First-principles data

Compound & Symmetry & Case & Functional & Remark & Result \\
\hline
WRuNi2 (100) surface & #139 & film thickness 3.6 Å & MACE-MPA-0 (machine-learned potential) & - & surface energy per unit area 2.30 J m-2 \\
TaRh & - & (001) film, about 11 Å thick ({0001} on the underlying hexagonal axes), with Co for the outermost Rh & GGA-PBEsol & - & work function Φ 4.42 eV \\
Pt7Ni2 & #162 & - & GGA-PBEsol & without LO-TO splitting & top zone-centre optical mode 215 cm^-1 \\
Ti3Co2Al3 (10-10) surface & #189 & film thickness 17.4 Å & PET-OMat-S (machine-learned potential) & - & surface energy per unit area 2.18 J m-2 \\
BaRuO4F & #12 & - & PBEsol+DMFT & - & maximum long-time d-shell magnetic moment in the paramagnetic phase 0.530 μB; maximum instantaneous local moment of a d shell 1.716 μB \\
MgCd2Hg2Te5 & Imm2 & - & HSE & - & mean atomic volume 35.0 Å3/atom \\
NiCuAl (001) surface & #63 & film thickness 5.7 Å & GGA-PBEsol & - & work function Φ 4.77 eV \\
V2Ir3Al & #123 & Zn-on-Al substitution, sublattice concentration 1/4 & MS-PBEl & - & DOS within ~0.4 eV of EF 0.769 states/eV per atom \\
Gd3BiO7 & #63 & neutral O-site vacancy (site 1 of 4), 44-atom supercell, elemental reference states & GGA-PBEsol & - & E_f 1.86 eV \\
Sc10Ga3Bi3 & #189 & neutral Bi-on-Ga antisite defect, 32-atom supercell, elemental reference states & r²SCAN & - & E_f -0.25 eV \\
Pd12Ag3Ge & #123 & neutral Ge-on-Pd antisite defect (site 1 of 5), 32-atom simulation cell & GGA-PBEsol & - & DOS within ~0.4 eV of EF 0.810 states/eV per atom \\
CaPb3Cu4As4F4 & #107 & - & r²SCAN & - & mean atomic volume 17.8 Å3/atom \\